* Au2Cd3Ir (#123), on the lattice of Mg3IrAu2: PBEsol resistivity times mean free path, ρλ (along c) 15.34 10⁻¹⁶ Ω m²
* AsCa4Ge (#123): r²SCAN resistivity times mean free path, ρλ (along c) 26.18 10⁻¹⁶ Ω m²
* MgRh3Ti2 (#123): r²SCAN resistivity times mean free path, ρλ (along c) 45.45 10⁻¹⁶ Ω m²
* ScTi5 (#189), on the lattice of ScHf5: PBEsol resistivity times mean free path, ρλ (along c) 20.02 10⁻¹⁶ Ω m²
* Ir3MgNb2 (#123): r²SCAN resistivity times mean free path, ρλ (along c) 11.48 10⁻¹⁶ Ω m²
* AgAlMg4 (#97): PBEsol resistivity times mean free path, ρλ (along c) 11.87 10⁻¹⁶ Ω m²
* C2NbTi2 (#166): r²SCAN resistivity times mean free path, ρλ (along c) 10.99 10⁻¹⁶ Ω m²
* AuTi3 (#139): r²SCAN resistivity times mean free path, ρλ (along c) 14.36 10⁻¹⁶ Ω m²
* Ni2As (P4/nmm), on the lattice of Cu2As: r²SCAN resistivity times mean free path, ρλ (along c) 10.53 10⁻¹⁶ Ω m²
* MgSnZr4 (#97): r²SCAN resistivity times mean free path, ρλ (along c) 14.90 10⁻¹⁶ Ω m²
* Al3AuZr2 (#166): r²SCAN resistivity times mean free path, ρλ (along c) 18.84 10⁻¹⁶ Ω m²
* SY2 (#186): r²SCAN resistivity times mean free path, ρλ (along c) 23.79 10⁻¹⁶ Ω m²
* AuCa2NZn (#123): r²SCAN resistivity times mean free path, ρλ (along c) 10.13 10⁻¹⁶ Ω m²
* Nb4Ti (#166): r²SCAN resistivity times mean free path, ρλ (along c) 7.895 10⁻¹⁶ Ω m²
* Ru3Zn (I4/mmm): r²SCAN resistivity times mean free path, ρλ (along c) 16.27 10⁻¹⁶ Ω m²
* Cu2NiPt (#123): vdW-DF2 resistivity times mean free path, ρλ (along c) 12.05 10⁻¹⁶ Ω m²